DFT results

UHTe2 (R3m); r2SCAN+rVV10 shifted to the HSE06 gap; computed absorption onset relative to the band gap 0.01 eV; direct absorption onset at α = 10 μm⁻¹ 0.88 eV; α_dir(589 nm) 39 per μm; ideal solar conversion efficiency of a 0.5 micron thick PV cell without phonon-assisted absorption 27.4 %
Li2BiSbSe4 (P2/m, #10); r2SCAN shifted to the HSE06 gap; computed absorption onset relative to the band gap 0.44 eV; direct absorption onset at α = 10 μm⁻¹ 2.22 eV; α_dir(589 nm) 7.7 per μm; ideal solar conversion efficiency of a 0.5 micron thick PV cell without phonon-assisted absorption 23.5 %
lithium barium neptunium selenide LiBaNpSe3 (Cmcm, #63); r2SCAN+rVV10 shifted to the HSE06 gap; computed absorption onset relative to the band gap 0.43 eV; direct absorption onset at α = 10 μm⁻¹ 2.54 eV; α_dir(589 nm) 3.2 per μm; ideal solar conversion efficiency of a 0.5 micron thick PV cell without phonon-assisted absorption 22.9 %
RbPrSiTe4 (P2_1/m, #11); r2SCAN+rVV10 shifted to the HSE06 gap (remark: 4f levels left out); computed absorption onset relative to the band gap 0.56 eV; direct absorption onset at α = 10 μm⁻¹ 2.68 eV; α_dir(589 nm) 0.93 per μm; ideal solar conversion efficiency of a 0.5 micron thick PV cell without phonon-assisted absorption 16.3 %
Ca2GeTe4 (Pnma); r2SCAN+rVV10 shifted to the HSE06 gap; computed absorption onset relative to the band gap 0.52 eV; direct absorption onset at α = 10 μm⁻¹ 2.42 eV; α_dir(589 nm) 2.8 per μm; ideal solar conversion efficiency of a 0.5 micron thick PV cell without phonon-assisted absorption 16.4 %
rubidium scandium zirconium telluride Rb2Sc2ZrTe6 (C2/m, #12); r2SCAN+rVV10 shifted to the HSE06 gap; computed absorption onset relative to the band gap 0.54 eV; direct absorption onset at α = 10 μm⁻¹ 1.66 eV; α_dir(589 nm) 16 per μm; ideal solar conversion efficiency of a 0.5 micron thick PV cell without phonon-assisted absorption 17.8 %
potassium rhodium telluride KRhTe2 (R-3m, #166); r2SCAN shifted to the HSE06 gap+SOC; computed absorption onset relative to the band gap 0.54 eV; direct absorption onset at α = 10 μm⁻¹ 1.54 eV; α_dir(589 nm) 50 per μm; ideal solar conversion efficiency of a 0.5 micron thick PV cell without phonon-assisted absorption 14.3 %
sodium zinc manganese oxide Na4ZnMnO6 (C2, #5); r2SCAN+U shifted to the HSE06 gap; computed absorption onset relative to the band gap 0.17 eV; direct absorption onset at α = 10 μm⁻¹ 0.97 eV; α_dir(589 nm) 31 per μm; ideal solar conversion efficiency of a 0.5 micron thick PV cell without phonon-assisted absorption 22.7 %